An O atom (bonded to 1 Ga and 3 Zn; 3.59 Å from the defect) at an O vacancy (charge +2; the missing O was bonded to 2 In and 1 Ga; nearest metals In at 2.1 Å, In at 2.5 Å, Ga at 2.6 Å, Ga at 3.2 Å and Zn at 3.6 Å) in low-density amorphous InGaZnO4 (5.53 g/cm³) was studied in DFT (r2SCAN) (remark: such values missed their lab check; a learned potential made the glass; includes a lasting rearrangement of the glass), where its C_Q (e²qQ/h) of ¹⁷O equals 2.65 MHz and its η (EFG) equals 0.27.